| compound | symmetry | system | theory | remark | result |
|---|---|---|---|---|---|
| GeLa2O9Zr2 | C2/m | substitutional N on the O site (site 3 of 7), 1 of 18 replaced | GGA-PBEsol | - | substitution energy 4.94 eV |
| (010)-oriented GaNi2Y2 surface | Immm | film 7.9 angstroms in thickness | GGA-PBEsol | - | work function 3.89 eV |
| Hf3InN2 | P6_3/mmc | - | r²SCAN | - | DOS near E_F (about ±0.4 eV) 0.412 states/eV per atom |
| Cl6MnNi | P-31m | neutral Cl self-interstitial, simulation box of 24 atoms | PBEsol+DMFT | - | largest persistent d-electron local moment in the paramagnet 4.029 μB; instantaneous d-shell moment (maximum over sites) 4.120 μB |
| Pt9Cu2In | P4/mmm | neutral Pt vacancy (site 3 of 4), 24-atom cell, from the pure elements | AM05 | doubtful: it includes the strain energy of another functional's geometry | formation energy E_f 2.19 eV |
| Ca3RhZn3 | P-1 | Sr substituting for Ca (8-fold site), 1 in 12 | PET-OMat-S (machine-learned potential) | - | substitution energy 0.22 eV |
| PdTaZn2 | P4/mmm | - | HISS | - | DOS near E_F (about ±0.4 eV) 0.302 states/eV per atom |
| GeSi2 | P21/m | (010) surface, 7.8 Å film, hydrogen-capped | r²SCAN | - | electron affinity χ 3.32 eV |
| AlC3Nb4 MAX phase | - | substitutional Sn on the Al site, 12.5% Sn doping | GGA-PBEsol | - | DOS near E_F (about ±0.4 eV) 0.316 states/eV per atom |
| IrTi | - | (010)-cut slab, ~8 Å slab cut parallel to {110} of the tetragonal parent structure, with Co occupying the outermost Ir sites | DFT-LDA | - | DOS near E_F (about ±0.2 eV) 1.220 states/eV per atom |
| NbNiSi2 | P4/nmm | (100) surface, 3.5 Å film | r²SCAN | - | work function 4.76 eV |
| Mn4TaTi | F-43m | substitutional vanadium on the Mn site, 1 of 16 replaced | r²SCAN | doubtful: the cells may be in different spin or electronic states, so their differences needn't come from the stated change | a-axis length 6.918 angstrom; avg. dopant–NN distance (6 neighbors) 2.413 angstrom; ΔV_atom/V_atom 3.641 % |
| HgInCl | I4/mmm | - | DFT-LDA | doubtful: it includes the strain energy of another functional's geometry | E_f -0.56 eV/atom |
| (101)-oriented Rh2Sn2Sr surface | I4/mmm | film 4.1 angstroms in thickness | HSE | - | calculated energy gap 0.00 eV |
| (10-10)-oriented GaHf2Ni4Zn surface | P-3m1 | film 10.5 angstroms in thickness | GGA-PBEsol | - | surface energy γ 2.61 J/m² |
| Cs3RbPd2H4 | Amm2 | - | HSE | - | volume 27.0 Å^3/atom |
| C7Hf2NbTa4 | I4mm | substitutional B on the C site (site 7 of 7), 14.3% B doping | DFT-LDA | - | DOS near E_F (about ±0.4 eV) 0.303 states/eV per atom |
| Sc6GeAs2Te3 | P-1 | neutral Ge-on-Sc antisite (next to 2 As, 1 Ge and 3 Te), 36-atom cell | HSE | - | DOS near E_F (about ±0.4 eV) 0.288 states/eV per atom |
| Ba3P2S8 | P-3m1 | - | r²SCAN | - | a-axis length 6.674 angstrom; cell parameter along the c axis 8.713 angstrom; density 3.609 g/cc; average nearest-neighbor distance 2.290 angstrom; average distance between P and its 4 nearest neighbours 2.032 angstrom |
| A15 PdV3 | - | substitutional As on the Pd site, 25% As doping | GGA-PBEsol | - | DOS near E_F (about ±0.4 eV) 1.037 states/eV per atom |
| Zn2CdHgTe4 | I-42m | - | Stillinger-Weber (force field) | - | Hill-averaged shear modulus G_H 18.27 GPa; Hill Young's modulus E_H 48.58 GPa; single-crystal elastic constant C11 67.87 GPa; single-crystal elastic constant C12 40.74 GPa; single-crystal elastic constant C13 36.31 GPa; single-crystal elastic constant C33 64.96 GPa |
| Pt2SSe2Te | Pm | neutral Se vacancy defect (site 4 of 4), 24-atom host supercell, chemical potentials taken from the elemental phases | r²SCAN | doubtful: it includes the strain energy of another functional's geometry | formation energy E_f 1.95 eV |
| C4Nb5Ta2Ti | P3m1 | - | r2SCAN+rVV10 | - | DOS near E_F (about ±0.4 eV) 0.474 states/eV per atom |
| Au5Ag5Sn2 | C2/m | In substituting for Sn, 1 in 6 | r²SCAN | - | substitution energy -0.42 eV |